Simulation summary

hydroxylated monoclinic ZrO2(-111), with 4.5 bridging OH per nm², surface Zr atom (bonded to 6 O, and to Cl of the adsorbate; 1.5 Å below the adsorbate-free surface's top heavy atom; one of 2 alike) beside intact adsorbed SiHCl3, coverage 0.75 per nm²; r2SCAN ΔSCF on r2SCAN+rVV10 geometries (remark: its lab check passed, but had no case like this; at best metastable, as a reacted form is lower; a bond of the surface opens; less sure for a transition metal in a compound); zirconium 3d5/2 core-electron binding energy shift (ΔCEBE) from the same level in the substrate: 0.18 eV; Zr 3d5/2 XPS shift due to initial-state effects, measured from the substrate's own peak: 0.14 eV; final-state component of the Zr 3d5/2 CLS (referenced to the substrate line): 0.04 eV